Calculated properties

We ran ωB97M-V//ωB97X-D3(BJ) on the reaction WF₅(NiPr₂)(g) → WF₄(NiPr₂)(g) + F(g) (remark: not checked against measurements) and found that its D_0 is 4.32 eV.

We ran CCSD(T)//ωB97X-D3(BJ) on the gas-phase dissociation GaMe(Me-amd) → GaMe + Me-amd (Me-amd: N,N'-dimethylacetamidinato) (remark: not checked against measurements) and found that its D_0 is 2.33 eV.

We ran r²SCAN-D4//ωB97X-D3(BJ) on the gas-phase dissociation SnCl3(hfac) → SnCl2(hfac) + Cl (hfac: hexafluoroacetylacetonato) (remark: not checked against measurements) and found that its D_0 is 3.33 eV.

When the gas-phase dissociation CoEt(CO)4 → Co(CO)4 + C2H5 is calculated with ωB97M-V//ωB97X-D3(BJ) (remark: not checked against measurements; the double hybrid and the other functionals disagree), the D_0 is 1.46 eV.

When gas-phase removal of the THF ligand from BCl₃(thf) to give bare BCl₃ (thf: tetrahydrofuran) is calculated with CCSD(T)//ωB97X-D3(BJ) (remark: not checked against measurements), the D_0 is 0.81 eV.

When the gas-phase dissociation Co(acac)(CO) → Co(CO) + acac (acac: acetylacetonato) is calculated with r²SCAN-D4//ωB97X-D3(BJ) (remark: not checked against measurements), the D_0 is 4.60 eV.

We ran B2GP-PLYP-D3(BJ)//ωB97X-D3(BJ) on the gas-phase dissociation Hf(OMe)4(OMe2) → Hf(OMe)4 + Me2O (remark: not checked against measurements) and found that its D_0 is 0.52 eV.

We ran PBE0-D3(BJ)//ωB97X-D3(BJ) on the reaction SeCl(NiPr₂)(g) → Se(NiPr₂)(g) + Cl(g) (remark: not checked against measurements) and found that its D_0 is 2.54 eV.

We ran PBE0-D3(BJ)//ωB97X-D3(BJ) on the gas-phase dissociation SnH3(hmds) → SnH2(hmds) + H (hmds: bis(trimethylsilyl)amido) (remark: not checked against measurements) and found that its D_0 is 3.00 eV.

We ran PBE0-D3(BJ)//ωB97X-D3(BJ) on Co(CF₃)(CO)₃ → Co(CF₃)(CO)₂ + CO (gas phase) (remark: not checked against measurements; a ground state's spin is unsure) and found that its D_0 is 1.06 eV.

When the gas-phase dissociation SbH2(OSiMe3) → SbH2 + OSiMe3 is calculated with PBE0-D3(BJ)//ωB97X-D3(BJ) (remark: not checked against measurements), the D_0 is 3.27 eV.

We ran B2GP-PLYP-D3(BJ)//ωB97X-D3(BJ) on the gas-phase dissociation CrO2(NEtMe)2 → CrO2(NEtMe) + NEtMe (remark: not checked against measurements; the double hybrid and the other functionals disagree; spin-contaminated) and found that its D_0 is 4.44 eV.

We ran CCSD(T)//ωB97X-D3(BJ) on the gas-phase dissociation Ru(NMe2)2 → Ru(NMe2) + NMe2 (remark: not checked against measurements) and found that its D_0 is 3.10 eV.

When the gas-phase dissociation YH(NEtMe)2 → YH(NEtMe) + NEtMe is calculated with B2GP-PLYP-D3(BJ)//ωB97X-D3(BJ) (remark: not checked against measurements), the D_0 is 3.72 eV.

When the gas-phase dissociation SeMePh → SePh + CH3 is calculated with B2GP-PLYP-D3(BJ)//ωB97X-D3(BJ) (remark: not checked against measurements), the D_0 is 2.48 eV.

When Cr(CO)₅(N₂) → Cr(CO)₄(N₂) + CO (gas phase) is calculated with PBE0-D3(BJ)//ωB97X-D3(BJ) (remark: not checked against measurements), the D_0 is 1.76 eV.

We ran PBE0-D3(BJ)//ωB97X-D3(BJ) on the gas-phase dissociation ScH(NEtMe)2 → Sc(NEtMe)2 + H (remark: not checked against measurements) and found that its D_0 is 3.02 eV.

When the gas-phase dissociation NbHEt4 → NbEt4 + H is calculated with B2GP-PLYP-D3(BJ)//ωB97X-D3(BJ) (remark: not checked against measurements), the D_0 is 2.35 eV.

When the gas-phase dissociation Ni(MeCp)H → Ni(MeCp) + H is calculated with CCSD(T)//ωB97X-D3(BJ) (remark: not checked against measurements), the D_0 is 2.83 eV.